Simulation summary

Task: estimate the HSE06+D3 result for zinc-blende AlP (F4̄3m).
Answer: calculated min. direct gap 4.45 eV, mass per unit volume 2.42 g cm⁻³ and decomposition energy ΔEd (compound minus competing phases) -483 meV per atom
In experiments on it, the smallest direct gap is 3.6 eV (298 K) and the density is 2.4 g/cm³ (cubic, 300 K).

Q: What does r²SCANh give for Ag₈BAs₇Se₁₆ (P1̄)?
A: The calculated min. direct gap is 1.09 eV, the mass per unit volume is 5.94 g cm⁻³ and the decomposition energy ΔEd (compound minus competing phases) is 122 meV per atom.

Q: What does HSE06 give for LiNdS2 (P21/c) (remark: 4f levels left out)?
A: The calculated min. direct gap is 2.78 eV and the calculated Eg (with SOC) is 2.45 eV.

Q: What does HSE06 give for NbBO4 (F-43m)?
A: The calculated min. direct gap is 6.46 eV, the calculated Eg (with SOC) is 6.14 eV, the mass per unit volume is 2.57 g cm⁻³ and the decomposition energy ΔEd (compound minus competing phases) is 83 meV per atom.
Measurements on NbBO4 (zircon type, I41/amd) find a density of 5.27 g/cm³ (X-ray density).

Task: estimate the HSEsol result for Sn₃Ba₂O₈ (C2/m).
Answer: calculated min. direct gap 4.50 eV, mass per unit volume 6.16 g cm⁻³ and decomposition energy ΔEd (compound minus competing phases) 45 meV per atom

Q: What does HSE06 give for AgHg2BSe4 (I-4)?
A: The calculated min. direct gap is 0.67 eV.

Q: What does HSE06 give for AlLiS₂ (I4̄2d)?
A: The calculated min. direct gap is 4.59 eV.

Q: What does HSE06 give for MoMg₃O₆ (R3)?
A: The calculated min. direct gap is 4.00 eV and the calculated Eg (with SOC) is 3.80 eV.